Task: estimate the SOGGA11-X result for BSb [P4₂/mnm, tetragonal] (+3.6% shear strain between [110] and [001]).
Answer: theoretical energy band gap 2.72 eV

Q: What does DFT (LDA) give for TaSn3SSe7 [P3m1] (-0.5% biaxial strain in the (0001) plane)?
A: The theoretical energy band gap is 0.00 eV.

Q: What does HSEsol give for Eu₂PtCuAl₄ [Amm2, orthorhombic]?
A: The theoretical energy band gap is 0.00 eV.

Q: What does WC give for Hf5Ru3 [P4/mmm] (on the lattice of Ti5Ru3)?
A: The theoretical energy band gap is 0.00 eV.

Task: estimate the r2SCAN+D3(BJ) result for TaNb₂MoS₈ [Pmm2, orthorhombic] (+1% uniaxial strain along [100]).
Answer: theoretical energy band gap 0.00 eV

Q: What does DFT-HSE06 give for MgLa2C2 [I4/mmm]?
A: The theoretical energy band gap is 0.00 eV.

Q: What does DFT-HSE06 give for ordered PbS₀.₅Se₀.₂₅Te₀.₂₅ [P3m1, trigonal]?
A: The theoretical energy band gap is 1.27 eV.

Q: What does DFT (LDA) give for CdGa4Sb4Se [R3m]?
A: The theoretical energy band gap is 0.00 eV.

Task: estimate the rev-vdW-DF2 result for Sn2TiS4Se2 [P3m1].
Answer: theoretical energy band gap 0.20 eV

Q: What does evGW0@PBEsol give for MgLa₂Te₄ [R-3m, rhombohedral]?
A: The theoretical energy band gap is 2.03 eV.

Task: estimate the DFT-HSE06 result for Zr₂W₂N₃ [C2/m, monoclinic] (-0.8% uniaxial strain along [100]).
Answer: theoretical energy band gap 0.00 eV

Q: What does HSE06@PBE give for KLaZrSnO₆ [I-4, tetragonal] (+2% biaxial strain in the (110) plane, other dimensions held)?
A: The theoretical energy band gap is 5.47 eV.

Q: What does r2SCANh give for Bi₂YInO₆ [Pc, monoclinic]?
A: The theoretical energy band gap is 4.12 eV.

Q: What does HSE06+D3(BJ) give for ZrP₂O₆H₂ [P-3m1, trigonal] (on the lattice of ZrP2O6F2)?
A: The theoretical energy band gap is 6.19 eV.

Task: estimate the r2SCAN0 result for SrVSbO6 [P1].
Answer: theoretical energy band gap 4.29 eV

Task: estimate the DFT-r2SCAN result for Sr3PtIn3Sn2 [P-62m] (-0.5% uniaxial strain along [0001]).
Answer: theoretical energy band gap 0.00 eV

Q: What does DFT-HSE06 give for CsScMnBr₆ [P312, trigonal]?
A: The theoretical energy band gap is 4.10 eV.

Q: What does GLLB-SC give for ordered CaSn₀.₅Si₀.₅P₂ [I-4, tetragonal]?
A: The theoretical energy band gap is 2.54 eV.

Task: estimate the HSE06@PBE result for CaSO₄ [I4₁/a, tetragonal].
Answer: theoretical energy band gap 8.30 eV

Task: estimate the DFT-r2SCAN result for PdPt₄Ni₃ [I4/mmm, tetragonal] (+1.5% biaxial strain in the (110) plane).
Answer: theoretical energy band gap 0.00 eV

Q: What does HSE06@PBE give for Ge₃SnHf₂O₉ [P4/mmm, tetragonal] (at 1.5 GPa)?
A: The theoretical energy band gap is 2.83 eV.

Task: estimate the DFT-r2SCAN result for CaRuPb2O6 [R-3].
Answer: theoretical energy band gap 0.00 eV

Q: What does DFT-HSE06 give for FeF3 [Pm-3m] (spins up-up-down-down) (remark: doubtful)?
A: The theoretical energy band gap is 3.75 eV.

Task: estimate the SCAN+rVV10 result for Al2B3As3Sb2 [Imm2].
Answer: theoretical energy band gap 0.00 eV